| crystal | space group | case | method | remark | defect formation enthalpy ΔHf [eV] |
|---|---|---|---|---|---|
| Mg3Zn2S5 | I4/mmm | neutral S vacancy (next to 5 Mg and 1 Zn), 50-atom cell, from the pure elements | PBE | doubtful: it includes the strain energy of another functional's geometry | 3.48 |